crystal	symmetry	method	ΔEf [eV/atom]	measured
Ag₃GeTe₄	I4̄2m	r2SCAN+rVV10	0.0	-
LiSn intermetallic	P2/m	r2SCAN	-0.3	LiSn (ζ): formation enthalpy = -70.2 kJ/mol
B-type terbium pyrosilicate	-	r2SCAN	-3.5	-
ZrTaB₄ (zirconium tantalum boride)	P6/mmm	r2SCAN	-0.9	-
La₃PtSi₃ (lanthanum platinum silicide)	C2/m	r2SCAN	-1.0	-
RbLi₂InCl₆ (rubidium lithium indium chloride)	R3̄	r2SCAN+rVV10	-1.9	-
Ca₆CuSb₂ (calcium copper antimonide)	P6̄2m	r2SCAN+rVV10	-0.7	-
Rb₂Cd₂USe₄ (rubidium cadmium uranium selenide)	C2/m	r2SCAN+rVV10	-1.1	-
ordered Rb₀.₅K₀.₅CdP	P3̄m1	r2SCAN+rVV10	-0.5	-
CsAg(SeO₄)₂	C2/m	r2SCAN	-0.8	-
C₁₁H₁₁I₂N₅O₄	C2/c	r2SCAN+rVV10	-0.2	-
TlCuCrCl₆ (thallium copper chromium chloride)	C2	r2SCAN+U+rVV10	-1.1	-
Rb₂NaNiCl₆ (rubidium sodium nickel chloride)	P3̄m1	r2SCAN+U+rVV10	-1.6	-
HfCu₄Al₈ intermetallic	I4/mmm	r2SCAN	-0.3	-
NiH₄I₂O₁₀·6H₂O	P2₁/c	r2SCAN+rVV10	-0.9	-
LaAmS3	Pnma	r2SCAN	-2.3	-
Cs₂NpI₅Br	I4mm	r2SCAN+rVV10	-1.6	-
Na₂SrPbCl₆ (sodium strontium lead chloride)	R3	r2SCAN+rVV10	-2.1	-
YbAgMo₂O₈ (ytterbium silver molybdenum oxide)	I4̄	r2SCAN	-2.2	-
RuRh2Pd2	P-3m1	r2SCAN	0.0	-
MgRh2Al	Fm-3m	r2SCAN	-0.9	-
ordered SrGa₀.₇₅Al₀.₂₅	Pmm2	r2SCAN	-0.4	-
GdYI₆ (gadolinium yttrium iodide)	C2	r2SCAN+rVV10	-1.6	-
TlLa₇Cl₁₂ (thallium lanthanum chloride)	R3̄	r2SCAN+rVV10	-2.3	-
AgZnIn₄ intermetallic	P4/mmm	r2SCAN	0.0	-
La₃HfAs₄ (lanthanum hafnium arsenide)	Cmmm	r2SCAN+rVV10	-1.6	-
La₈PSe₄S₃	R3̄m	r2SCAN+rVV10	-2.3	-
Zr₆Nb₂O₁₇ (zirconium niobium oxide)	C2	r2SCAN	-3.5	-
Mg₄Ag₅Bi intermetallic	P4/mmm	r2SCAN	-0.1	-
VFeCo4Ga2	R-3m	r2SCAN	-0.3	-
NbCo₃Ga₂ intermetallic	P4/mmm	r2SCAN	-0.2	-
CoSeS	P213	r2SCAN	-0.4	-